DFT results

Formula & Space group & System & Theory & n(589 nm) with excitonic effects & lab value \\
\hline
HfSnO₄ & P2/c & - & HSE06+BSE & 2.040 & - \\
aluminium monoxycarbide & I4̄2d & +2% axial strain in the [100] direction & HSE06+BSE & 2.443 & unstrained Al2CO (hexagonal, P63mc): refractive index 2.16 (at 589 nm, along c) \\